Q: What does rev-vdW-DF2 give for the band of the antisymmetric Hf-N stretch of N bonded to two C and Hf (mixed with the rock of CH3 bonded to N; symmetric N-C stretch of CH3 bonded to N; one mode per cell) at the reacting site after the step O-H* + Hf(NMe2)4 → O-Hf(NMe2)3* + HNMe2 on Ge(100)-(2×1), with one OH and one H on each dimer, and every OH on the same side of the row (1.3 nm² cell) (remark: not checked against measurements; the product may have lower forms)?
A: The IR band intensity per simulation cell (electric field along the surface normal) is 1.4 km/mol.

Q: What does r2SCAN meta-GGA give for an O atom (bonded to 2 Ga and 1 Zn; to 2 Ga and 2 Zn without the defect; 3.40 Å from the defect) at interstitial H (charge -1; as H on metal; nearest metals Zn at 1.6 Å, Zn at 2.2 Å, Zn at 2.4 Å, Zn at 2.8 Å and Ga at 2.8 Å) in amorphous Ga-Zn-O with Ga:Zn = 1:1 (remark: such values missed their lab check; a learned potential made the glass; usually not the lowest form at this charge; includes a lasting rearrangement of the glass)?
A: The oxygen-17 quadrupolar coupling C_Q is 4.40 MHz and the asymmetry η_Q of the quadrupole coupling tensor is 0.46.

Q: What does ωB97X-D3(BJ) give for the gas-phase ligand exchange ReF6 + Al(C2H5)3 → Re(C2H5)F5 + Al(C2H5)2F?
A: The activation entropy ΔS‡ at 298 K and 1 bar for the doublet pathway from isolated reactants is -192.8 J/(mol K) and the ZPE contribution to ΔH‡ relative to the separated reactants on the doublet surface is 10.1 kJ/mol.

Task: estimate the binary-encounter-Bethe (BEB) theory on G0W0 levels//ωB97X-D3(BJ) result for gaseous GaMe(OH2) (name: aqua(methyl)gallium) (remark: this method missed its lab check).
Answer: maximum total electron-impact ionization cross section 9.96 Å²

Q: What does RPBE//rev-vdW-DF2 give for elimination of one N(CH3)2 ligand from surface-bound Al(N(CH3)2)2(cyclopentadienyl), leaving Al(N(CH3)2)(cyclopentadienyl)* and N(CH3)2* on the Al-terminated (10-11) face of Ni2Al3?
A: The apparent activation energy relative to the gas-phase reactant is -0.44 eV.

Q: What does PBEsol ΔSCF on r²SCAN+rVV10 geometries give for a C atom (bonded to 3 H and N) of intact adsorbed MeNH2 on clean Mo(110) surface (adsorbate coverage of 0.89 per nm²) (remark: its lab check passed, but had no case like this)?
A: The C 1s BE (vs. E_F, one-point calibration to experiment) is 285.84 eV.

Q: What does PBEsol (partly with r²SCAN force constants) + T-matrix and Boltzmann transport give for Zr incorporated on the In sublattice (Zr_In) in wurtzite InN (P63mc) (defects of charge +1 at 1 × 10²⁰ cm⁻³, no scattering by free electrons or holes) (remark: the same calculation in r2SCAN missed its lab check on dopants that give free carriers; the host's gap nearly or wholly closes in this functional)?
A: The mean rate of pure mass-difference scattering of phonons by defects at 0.5 THz is 0.00091 ns⁻¹, the mean rate of pure mass-difference scattering of phonons by defects at 1 THz is 0.015 ns⁻¹, the mean rate of pure mass-difference scattering of phonons by defects at 1.5 THz is 0.080 ns⁻¹, the mean rate of pure mass-difference scattering of phonons by defects at 2 THz is 0.30 ns⁻¹, the mean rate of pure mass-difference scattering of phonons by defects at 3 THz is 3.2 ns⁻¹ and the mean rate of pure mass-difference scattering of phonons by defects at 4 THz is 5.8 ns⁻¹.

Task: estimate the LAK on r²SCAN geometries result for a Ga atom (bonded to 4 O; 3.57 Å from the defect) at an O vacancy (charge +2; the missing O was bonded to 3 Ga; nearest metals Ga at 1.6 Å, Ga at 2.4 Å, Ga at 3.1 Å, In at 3.3 Å and Ga at 3.6 Å) in amorphous In-Ga-O with In:Ga = 1:5 (remark: such values missed their lab check; a learned potential made the glass; includes a lasting rearrangement of the glass).
Answer: ⁷¹Ga C_Q -27.0 MHz